NiAs-type PtSb was studied in HSE06, where its density of electronic states g(E) within roughly 0.2 eV on either side of the Fermi level equals 0.373 states/eV per atom, its average electron speed at the Fermi level equals 8.958 10⁵ m/s, its G_VRH equals 29.93 GPa, its Hill Young's modulus E_H equals 83.86 GPa, its elastic stiffness c11 equals 180.6 GPa and its elastic stiffness c12 equals 115.8 GPa. the Fe-Rh-Pt compound FeRh2Pt3 (P3m1, no. 156) was studied in r²SCAN, where its density of electronic states g(E) within roughly 0.2 eV on either side of the Fermi level equals 1.228 states/eV per atom, its spin polarisation near the Fermi level equals 2.85 % and its highest spin magnetic moment among all atomic sites equals 3.183 Bohr magnetons. Within rev-vdW-DF2, zirconium niobium selenide (ZrNbSe4) (P2/m, no. 10) (-1.5% uniaxial strain along [001]) is found to have a density of electronic states g(E) within roughly 0.2 eV on either side of the Fermi level of 0.446 states/eV per atom, an energy relative to the unstrained structure of 1.911 meV/atom and a σ (uniaxial, tension positive) of -1.657 GPa. Within HSE06, the Pt-Cu compound Pt7Cu (Fm-3m, no. 225) (+1% uniaxial strain along [111]) is found to have a density of electronic states g(E) within roughly 0.2 eV on either side of the Fermi level of 0.668 states/eV per atom. Within r²SCAN, EuNiGe3 (I4mm) is found to have a density of electronic states g(E) within roughly 0.2 eV on either side of the Fermi level of 0.513 states/eV per atom, a spin polarisation near the Fermi level of 39.31 % and a highest spin magnetic moment among all atomic sites of 6.438 Bohr magnetons. Within LDA, Cu6AlSn (P-6m2) is found to have a density of electronic states g(E) within roughly 0.2 eV on either side of the Fermi level of 0.313 states/eV per atom. the W-Cu compound WCu5 (P-62m, no. 189) (on the lattice of WNi5) was studied in optB88-vdW, where its density of electronic states g(E) within roughly 0.2 eV on either side of the Fermi level equals 0.333 states/eV per atom. silver copper iodide (AgCu2I4) (P-42m, no. 111) (+1% biaxial strain in the (110) plane) was studied in PBEsol+D3(BJ), where its density of electronic states g(E) within roughly 0.2 eV on either side of the Fermi level equals 0.837 states/eV per atom. tantalum manganese phosphide (TaMn2P2) (I4/mmm, no. 139) was studied in r²SCAN, where its density of electronic states g(E) within roughly 0.2 eV on either side of the Fermi level equals 0.797 states/eV per atom. Within vdW-DF3-opt2, strontium titanium hydride (SrTiH4) (R-3m, no. 166) (at 8 GPa) is found to have a density of electronic states g(E) within roughly 0.2 eV on either side of the Fermi level of 0.331 states/eV per atom. tantalum boride (Ta3B2) (P4/mbm, no. 127) (-3% biaxial strain in the (110) plane) was studied in r²SCAN, where its density of electronic states g(E) within roughly 0.2 eV on either side of the Fermi level equals 0.248 states/eV per atom, its energy relative to the unstrained structure equals 41.48 meV/atom and its avg. in-plane stress (+ = tension) equals -18.45 GPa. Zr6AuSn (Pm-3) was studied in r²SCAN, where its density of electronic states g(E) within roughly 0.2 eV on either side of the Fermi level equals 0.628 states/eV per atom, its G_VRH equals 64.57 GPa, its Hill Young's modulus E_H equals 163.1 GPa, its elastic stiffness c11 equals 227.3 GPa, its elastic stiffness c12 equals 58.19 GPa and its elastic stiffness c44 equals 53.84 GPa. silver nickel aluminum telluride (AgNi2AlTe4) (I-42m, no. 121) was studied in r²SCAN, where its density of electronic states g(E) within roughly 0.2 eV on either side of the Fermi level equals 0.668 states/eV per atom, its G_VRH equals 12.32 GPa, its Hill Young's modulus E_H equals 34.62 GPa, its elastic stiffness c11 equals 72.20 GPa, its elastic stiffness c12 equals 53.35 GPa and its elastic stiffness c13 equals 56.65 GPa. Within r²SCAN, Ta3Ni2 (I4/mmm) is found to have a density of electronic states g(E) within roughly 0.2 eV on either side of the Fermi level of 0.701 states/eV per atom. Within WC, the Zr-Pt-Ag compound ZrPt5Ag2 (I4/mmm, no. 139) is found to have a density of electronic states g(E) within roughly 0.2 eV on either side of the Fermi level of 0.646 states/eV per atom. As2Ga2S3Te3 (R3m, no. 160) was studied in TM (remark: doubtful: the average over energy may be far from the value at the Fermi level itself, and can even change the other way), where its density of electronic states g(E) within roughly 0.2 eV on either side of the Fermi level equals 0.142 states/eV per atom. Within HSE06, nickel tin silicide (Ni4SnSi3) (Cmm2, no. 35) is found to have a density of electronic states g(E) within roughly 0.2 eV on either side of the Fermi level of 0.227 states/eV per atom. Within HSEsol, HfCdGa2 (P4/mmm) (on the lattice of HfZnGa2) is found to have a density of electronic states g(E) within roughly 0.2 eV on either side of the Fermi level of 0.224 states/eV per atom and an average electron speed at the Fermi level of 10.08 10⁵ m/s. Within revTPSS, molybdenum rhenium sulfide (MoReS4) (P-6m2, no. 187) is found to have a density of electronic states g(E) within roughly 0.2 eV on either side of the Fermi level of 0.524 states/eV per atom, a spin polarisation near the Fermi level of 19.31 % and a highest spin magnetic moment among all atomic sites of 0.398 Bohr magnetons. Within PBEsol, magnesium copper tungsten nitride (MgCu2WN4) (I-42m, no. 121) is found to have a density of electronic states g(E) within roughly 0.2 eV on either side of the Fermi level of 0.680 states/eV per atom. Rb2PdPtO4 (Amm2) (+2.4% biaxial strain in the (100) plane) was studied in r²SCAN, where its density of electronic states g(E) within roughly 0.2 eV on either side of the Fermi level equals 0.747 states/eV per atom, its energy relative to the unstrained structure equals 3.783 meV/atom and its avg. in-plane stress (+ = tension) equals 1.331 GPa. Within LDA, copper tin bismuth antimonide (Cu6Sn2BiSb) (P-6m2, no. 187) (remark: doubtful: the k-mesh, or the interpolation on it, may be too coarse) is found to have a density of electronic states g(E) within roughly 0.2 eV on either side of the Fermi level of 0.321 states/eV per atom. the Ni-Co-Pd compound NiCo4Pd (P3m1, no. 156) was studied in PBEsol, where its density of electronic states g(E) within roughly 0.2 eV on either side of the Fermi level equals 0.884 states/eV per atom, its spin polarisation near the Fermi level equals -62.02 % and its highest spin magnetic moment among all atomic sites equals 1.719 Bohr magnetons. strontium cobalt bismuth oxide (Sr2CoBiO6) (I4/m, no. 87) was studied in PBEsol, where its density of electronic states g(E) within roughly 0.2 eV on either side of the Fermi level equals 0.589 states/eV per atom, its spin polarisation near the Fermi level equals -69.20 % and its highest spin magnetic moment among all atomic sites equals 1.012 Bohr magnetons.